First-principles data

| Compound | Space group | System | Functional | Remark | Result |
|---|---|---|---|---|---|
| BeCu2I4 | I-42m | - | SG4 | - | conduction-band effective mass 0.23 m₀ |
| ScGaAlN₃ | No. 186 | oxygen-for-nitrogen substitution (O_{N}) (next to 3 Al and 1 Sc), 1/18 substitution | GAM | doubtful: it includes the strain energy of another functional's geometry | substitution energy E_sub -1.27 eV |